First-principles data

Task: estimate the HSE06 result for the (100) facet of Zn2AuLaGe (I4mm) (film 8.5 angstroms in thickness).
Answer: E_vac − E_F 3.44 eV

Task: estimate the TASK result for the (100) facet of Sn3Ag8 (C2/m) (film 4.5 angstroms in thickness).
Answer: E_vac − E_F 3.82 eV

Task: estimate the HSE06 result for the (110) facet of CuFeO (P4/nmm) (film 8.0 angstroms in thickness) (remark: not the ground state).
Answer: E_vac − E_F 4.02 eV

Q: What does PBEsol give for a slab model of the (001) surface of AgHf (ca. 13 Å thick)?
A: The E_vac − E_F is 4.28 eV.

Task: estimate the PBEsol result for the (100) facet of In3Pd4Hf (I4/mmm) (film 9.3 angstroms in thickness).
Answer: E_vac − E_F 4.54 eV

Q: What does PBEsol give for the (110) facet of Al5NiPd4 (P4/mmm) (film 6.3 angstroms in thickness)?
A: The E_vac − E_F is 4.79 eV.

Q: What does HSE06 give for the (110) facet of Ru7Nb6Ta (C2/m) (film 8.5 angstroms in thickness)?
A: The E_vac − E_F is 4.19 eV.

Task: estimate the PBEsol result for the (100) facet of CoNb8 (I4/mmm) (film 14.4 angstroms in thickness).
Answer: E_vac − E_F 3.82 eV

Task: estimate the HSE06 result for the (100) surface of LaRh2SbAs (P4/nmm) (8.8 Å film).
Answer: E_vac − E_F 4.04 eV

Task: estimate the r2SCAN+SOC result for the (110) facet of AuTiZr2 (P4/mmm) (film 8.8 angstroms in thickness).
Answer: E_vac − E_F 3.92 eV

Task: estimate the BEEF-vdW result for the (10-10) facet of ZrPo (P63/mmc) (film 6.5 angstroms in thickness) (remark: doubtful).
Answer: E_vac − E_F 3.79 eV

Task: estimate the PBEsol result for the (100) facet of IrUSi3 (I4mm) (film 6.2 angstroms in thickness).
Answer: E_vac − E_F 4.25 eV

Task: estimate the r2SCAN result for a slab model of the (010) surface of CuAu5 (approximately 8 Å in thickness, {11-20}-oriented with respect to the parent hexagonal axes).
Answer: E_vac − E_F 4.97 eV

Task: estimate the PBEsol result for the (101) facet of Ti4GeSi (P4/mcc) (film 3.9 angstroms in thickness).
Answer: E_vac − E_F 3.90 eV

Q: What does PBEsol give for the (110) surface of Au5Zn2Al2 (C2/m) (8.2 Å film)?
A: The E_vac − E_F is 4.56 eV.

Task: estimate the LDA result for the (100) surface of Ca2ZnN2 (I4/mmm) (7.1 Å film).
Answer: E_vac − E_F 2.58 eV